Computed values

PBEsol gives LiIr3 in Imm2 (remark: not checked against measurements) an aa component of the squared intraband plasma frequency, (ħω_p,aa)² of 56.6 eV², a b-axis Drude plasma energy squared of 21.8 eV² and a ħ²ω_p² (Drude, E ∥ c) of 31.0 eV².